We ran HSE06 on Ir3Zn (space group P4/mmm) and found that its compression modulus is 280 GPa.

We ran PBEsol on Mg₄ZnO₅ (space group I4/mmm, #139) and found that its compression modulus is 166 GPa.

When Zr₂Au₂GaAl (space group P6̄m2, #187) is calculated with MACE-MPA-0 (machine-learned potential), the compression modulus is 124 GPa.

We ran MACE-MPA-0 (machine-learned potential) on Y3ScO (space group Pm-3m) and found that its compression modulus is 68 GPa.

When RuNiCu (space group I4mm, #107) is calculated with PBEsol, the compression modulus is 232 GPa.

When TiVCSi (space group P3̄m1, #164) is calculated with PET-OMAD-S (machine-learned potential), the compression modulus is 182 GPa.

When RbK₄CuO₂S (space group P4/mmm, #123) is calculated with MACE-MPA-0 (machine-learned potential), the compression modulus is 22 GPa.

We ran SevenNet-l3i5 (machine-learned potential) on LaAu₂GeSi (space group I4mm, #107) and found that its compression modulus is 94 GPa.

When BaSr3Mg2Sb3As (space group Cm) is calculated with PBEsol, the compression modulus is 36 GPa.

When Sc3Al2N5 (space group I4/mmm) is calculated with r²SCAN, the compression modulus is 223 GPa.

When CsVF₃ (space group Pm3̄m, #221) is calculated with SevenNet-l3i5 (machine-learned potential), the compression modulus is 76 GPa.

We ran SevenNet-0 (machine-learned potential) on RbHgGaF₆ (space group P312, #149) and found that its compression modulus is 25 GPa.

When Zr2Ge (space group I4/mcm) is calculated with MACE-MPA-0 (machine-learned potential), the compression modulus is 114 GPa.

When Sc₃Ni₆ZnIn₂ (space group Immm, #71) is calculated with PBEsol, the compression modulus is 136 GPa.

When LaNi₂Si (space group Pmmn, #59) is calculated with PBEsol, the compression modulus is 103 GPa.

We ran PBEsol on Mn6Bi3SeS2 (space group C2/m) and found that its compression modulus is 67 GPa.

We ran PET-OMAD-S (machine-learned potential) on TiPtGe (space group P63mc) and found that its compression modulus is 148 GPa.

We ran PBEsol on La₃Y₂Ta₂O₁₂ (space group Cm, #8) and found that its compression modulus is 149 GPa.

When WRu₂Cu (space group Cmcm, #63) is calculated with MACE-MPA-0 (machine-learned potential), the compression modulus is 284 GPa.

When Co₃Ga₂Al (space group P4/mmm, #123) is calculated with r²SCAN, the compression modulus is 202 GPa.

We ran SevenNet-0+D3(BJ) (machine-learned potential) on Ba₂CdF₆ (space group P3̄m1, #164) and found that its compression modulus is 65 GPa.

When ZnNi₂In (space group P4/mmm, #123) is calculated with HSEsol, the compression modulus is 155 GPa.

When ZrPtNiZn (space group I4̄m2, #119) is calculated with HSE06, the compression modulus is 166 GPa.

When Co2Zn2Si (space group P-3m1) is calculated with MACE-MPA-0 (machine-learned potential), the compression modulus is 143 GPa.